Calculated properties

I-4 Ni3P(110) on P4/nmm ThOTe(001) was studied in r2SCAN+rVV10 (remark: this method failed a lab check: work of separation), where its work of separation W<sub>sep</sub> equals 0.829 J/m^2. Within r2SCAN+rVV10, P63/mmc Zn(0001) on F-43m GaP(111)B (remark: this method failed a lab check: work of separation) is found to have a work of separation W<sub>sep</sub> of 1.41 J/m^2. an orthorhombic Cu<sub>3</sub>Sn (001)/cubic zinc selenide (100) stack was studied in r2SCAN+rVV10 (remark: this method failed a lab check: work of separation), where its work of separation W<sub>sep</sub> equals 0.820 J/m^2. a tetragonal copper gallium diselenide (110)/tetragonal zinc germanium arsenide (110) stack was studied in r2SCAN+rVV10, where its work of separation W<sub>sep</sub> equals 1.38 J/m^2, its minimum distance across the interface d<sub>min</sub> equals 2.34 Å and its interfacial dipole equals 0.00834 eV. Within r2SCAN+rVV10, Fm-3m Li2Te(111) on F-43m ZnSe(110) is found to have a work of separation W<sub>sep</sub> of 0.362 J/m^2, a minimum distance across the interface d<sub>min</sub> of 2.47 Å and an interfacial dipole of -1.37 eV. a cubic zinc telluride (110)/trigonal tellurium (10-10) stack, lattice match 2 was studied in r2SCAN+rVV10, where its work of separation W<sub>sep</sub> equals 0.196 J/m^2, its minimum distance across the interface d<sub>min</sub> equals 3.56 Å and its interfacial dipole equals -0.0611 eV. Within r2SCAN+rVV10, an orthorhombic scandium monosilicide (001)/tetragonal platinum manganese (110) stack, lattice match 2 is found to have a work of separation W<sub>sep</sub> of 3.02 J/m^2, a minimum distance across the interface d<sub>min</sub> of 2.36 Å and a contact potential V<sub>c</sub> of -0.911 eV. bilayer GaSnTe was studied in r2SCAN+rVV10 (remark: this method failed a lab check: work of separation), where its ideal work of separation equals 0.241 J/m^2. Within r2SCAN+rVV10, W(110) on Ta-ended TaN(0001) (ε-TaN structure) is found to have a work of separation W<sub>sep</sub> of 6.27 J/m^2, a W<sub>ad</sub> (capped at 2γ_metal) of 6.27 J/m^2, a wetting angle of 53.0 deg and an interfacial spacing d of 2.26 Å. Pm-3m HoRh(110) on F-43m BAs(110) was studied in r2SCAN+rVV10 (remark: this method failed a lab check: work of separation), where its work of separation W<sub>sep</sub> equals 2.69 J/m^2. Within r2SCAN+rVV10, Fddd TiSi2(111) on P42/mnm SnO2(110) (remark: this method failed a lab check: work of separation) is found to have a work of separation W<sub>sep</sub> of 1.54 J/m^2. a cubic triiron silicide (110)/cubic FeCo (110) stack was studied in r2SCAN+rVV10, where its work of separation W<sub>sep</sub> equals 5.49 J/m^2, its minimum distance across the interface d<sub>min</sub> equals 2.40 Å and its contact potential V<sub>c</sub> equals -0.218 eV. P-3m1 MgCl2(0001) on I41/amd CaCrO4(100) was studied in r2SCAN+rVV10, where its work of separation W<sub>sep</sub> equals 0.224 J/m^2, its minimum distance across the interface d<sub>min</sub> equals 3.05 Å and its interfacial dipole equals -0.101 eV. a cubic lead (111)/hexagonal gallium nitride (10-10) stack was studied in r2SCAN+rVV10 (remark: this method failed a lab check: work of separation), where its work of separation W<sub>sep</sub> equals 1.12 J/m^2. Within r2SCAN+rVV10, a cubic calcium oxide (100)/tetragonal hafnium germanate (001) stack is found to have a work of separation W<sub>sep</sub> of 1.16 J/m^2, a minimum distance across the interface d<sub>min</sub> of 2.31 Å and an interfacial dipole of -2.49 eV. an orthorhombic strontium zirconate (001)/orthorhombic lanthanum yttrium oxide (100) stack was studied in r2SCAN+rVV10, where its work of separation W<sub>sep</sub> equals 2.71 J/m^2, its minimum distance across the interface d<sub>min</sub> equals 2.09 Å and its interfacial dipole equals 0.00538 eV. Within r2SCAN+rVV10, Fm-3m LiCl(100) on I4/mmm CaO2(001) is found to have a work of separation W<sub>sep</sub> of 0.276 J/m^2, a minimum distance across the interface d<sub>min</sub> of 2.83 Å and an interfacial dipole of 0.199 eV. Within r2SCAN+rVV10, a film of indium (101) on Al-terminated vanadium aluminum carbide (0001) is found to have a work of separation W<sub>sep</sub> of 1.70 J/m^2, a W<sub>ad</sub> (capped at 2γ_metal) of 1.03 J/m^2, a wetting angle of 0 deg and an interfacial spacing d of 2.54 Å. Within r2SCAN+rVV10, P63mc AlN(10-10) on I4/m CsAgO(101), fit 3 is found to have a work of separation W<sub>sep</sub> of 1.20 J/m^2, a minimum distance across the interface d<sub>min</sub> of 1.73 Å and an interfacial dipole of 2.57 eV. a cubic cesium fluoride (110)/tin selenide (100) (Pnma) stack was studied in r2SCAN+rVV10, where its work of separation W<sub>sep</sub> equals 0.340 J/m^2, its minimum distance across the interface d<sub>min</sub> equals 2.19 Å and its interfacial dipole equals -1.58 eV. Within r2SCAN+rVV10, a cubic sodium chloride (100)/cubic cadmium sulfide (100) stack is found to have a work of separation W<sub>sep</sub> of 0.305 J/m^2, a minimum distance across the interface d<sub>min</sub> of 2.75 Å and an interfacial dipole of -0.424 eV. a rhombohedral ZnPdF<sub>6</sub> (01-12)/4H silicon carbide (11-20) stack was studied in r2SCAN+rVV10, where its work of separation W<sub>sep</sub> equals 3.45 J/m^2, its minimum distance across the interface d<sub>min</sub> equals 1.44 Å and its interfacial dipole equals 2.65 eV. a cubic silver (100)/rhombohedral copper aluminum oxide (01-12) stack was studied in r2SCAN+rVV10 (remark: this method failed a lab check: work of separation), where its work of separation W<sub>sep</sub> equals 0.917 J/m^2. Within r2SCAN+rVV10, R-3m Ba3As2O8(01-12) on F-43m GaAs(110) is found to have a work of separation W<sub>sep</sub> of 0.835 J/m^2, a minimum distance across the interface d<sub>min</sub> of 2.04 Å and an interfacial dipole of -2.15 eV. a rhombohedral alumina (01-12)/rhombohedral indium borate (10-11) stack was studied in r2SCAN+rVV10, where its work of separation W<sub>sep</sub> equals 1.48 J/m^2, its minimum distance across the interface d<sub>min</sub> equals 1.88 Å and its interfacial dipole equals 0.0587 eV. Fm-3m BaS(100) on Pnma GeSe(100) was studied in r2SCAN+rVV10, where its work of separation W<sub>sep</sub> equals 0.554 J/m^2, its minimum distance across the interface d<sub>min</sub> equals 2.58 Å and its interfacial dipole equals -1.03 eV. Within r2SCAN+rVV10, a trigonal tantalum hemicarbide (10-10)/hexagonal indium nitride (10-10) stack, lattice match 2 (remark: this method failed a lab check: work of separation) is found to have a work of separation W<sub>sep</sub> of 4.45 J/m^2. a hexagonal thallium (10-10)/tetragonal Nb<sub>5</sub>Ge<sub>3</sub> (101) stack was studied in r2SCAN+rVV10, where its work of separation W<sub>sep</sub> equals 1.90 J/m^2, its minimum distance across the interface d<sub>min</sub> equals 2.93 Å and its contact potential V<sub>c</sub> equals -0.0806 eV. Within r2SCAN+rVV10, a hexagonal aluminum nitride (10-10)/orthorhombic AlInN<sub>2</sub> (100) [wurtzite (11-20)] stack, lattice match 2 is found to have a work of separation W<sub>sep</sub> of 2.23 J/m^2, a minimum distance across the interface d<sub>min</sub> of 1.90 Å and an interfacial dipole of -0.144 eV. Fm-3m Co2MnSi(110) on Pnma SrHfO3(001) was studied in r2SCAN+rVV10 (remark: this method failed a lab check: work of separation), where its work of separation W<sub>sep</sub> equals 1.55 J/m^2. Within r2SCAN+rVV10, a cubic copper(I) iodide (110)/tetragonal lead titanate (100) stack is found to have a work of separation W<sub>sep</sub> of 0.378 J/m^2, a minimum distance across the interface d<sub>min</sub> of 1.96 Å and an interfacial dipole of 0.825 eV. Within r2SCAN+rVV10, a rhombohedral PdCoO<sub>2</sub> (01-12)/hexagonal cadmium (10-10) stack is found to have a work of separation W<sub>sep</sub> of 1.42 J/m^2, a minimum distance across the interface d<sub>min</sub> of 2.32 Å and a contact potential V<sub>c</sub> of 1.19 eV.